Simulation summary

We ran HSE06 on r2SCAN geometries on La_i at the 90° Shockley partial in silicon [#227] (Burgers vector 1/6⟨112⟩, line along ⟨110⟩, glide plane (111), core structure: glide set, with the single-period reconstruction, one defect per 15.4 Å of line) (remark: the same calculation in r2SCAN missed its lab check; the clean core has a lower form, which was corrected for) and found that its Eb to the dislocation (q = +1, Eb > 0 attractive) is 2.81 eV.
We ran HSE06 on r2SCAN geometries on substitutional Sn on the Si site at the Si-core vacancy-type Frank partial in silicon carbide [#186] (4H, 1/4[0001] Burgers vector, ⟨11-20⟩ line, (0001) fault, lowest core configuration found, one defect per 12.3 Å of dislocation line) (remark: the same calculation in r2SCAN missed its lab check in Si) and found that its defect–dislocation binding energy at EF = EV + 0.59 eV, positive for attraction is 1.93 eV and its defect–dislocation binding energy at EF = EV + 2.27 eV, positive for attraction is 1.36 eV.